DFT results

CN₄TaTi₄ [P3m1] by mBEEF (remark: doubtful: the run may have ended in a false, metastable or unconverged electronic or spin state) → density of states within about 0.2 eV of the Fermi level 0.366 states/eV per atom, spin polarisation near the Fermi level 38.82 %, largest spin moment on one atom 0.782 μB
LiZn2GaAl [I-4m2] by HISS (remark: without LO-TO splitting) → top optical phonon 265 cm-1
CdSTe₂Zn₂ [I4̄m2], +3% uniaxial strain along [001] by HSE06 → lowest optical phonon at the zone centre (negative if imaginary) 41.68 cm⁻¹
Mo₂TaW [C2/m] by r²SCAN → density of states within about 0.2 eV of the Fermi level 0.379 states/eV per atom, mean Fermi velocity 7.805 10⁵ m/s, Drude plasma energy (mean over directions) 6.858 eV, resistivity times mean free path, ρλ (mean over directions) 9.902 10⁻¹⁶ Ω m²
ScGaAlN3 [Imm2], at 7.5 GPa by DD-r2SCANH → computed band gap 3.22 eV
CaNb₂O₆ [C2/m], -0.5% biaxial strain in the (001) plane by PBEsol → energy relative to the unstrained cell 0.459 meV/atom, mean in-plane stress, positive in tension -1.073 GPa
O₄Sc₂Sr [Cmcm] by HSE06+BSE → binding energy of the lowest direct exciton 0.549 eV, refractive index at 589 nm with excitons 2.052
GaNi₂Pt [I4̄m2] by r²SCAN → energy of formation -0.36 eV/atom
LaIrIn3 [I4mm] by SevenNet-0 (machine-learned potential) → lowest optical phonon at the zone centre (negative if imaginary) -27.68 cm⁻¹
KTlSn2Br6 [R3] by PBEsol → longitudinal speed of sound in a polycrystal 2.357 km/s, transverse speed of sound in a polycrystal 0.987 km/s, elastic Debye temperature 100.5 K
C₅MoSi₃Ti [P3m1], -1% biaxial strain in the (0001) plane by vdW-DF3-opt2 → volume 11.3 Å³/atom
I₄K₂NaTl [P2/m] by r²SCAN → volume 42.0 Å³/atom